DFT results

Formula	Space group	System	Method	net spin moment [μB per atom]
rutile vanadium dioxide	-	+1.6% biaxial strain in the (100) plane	PBE	0.3
Fe2Co3PtNi6	No. 6	+2% biaxial strain in the (010) plane, other dimensions held	PBEsol	1.2
Mn2AsBr	No. 156	-	HSE06	0.0
V2Te3	No. 148	+1% biaxial strain in the (0001) plane	PBEsol	0.8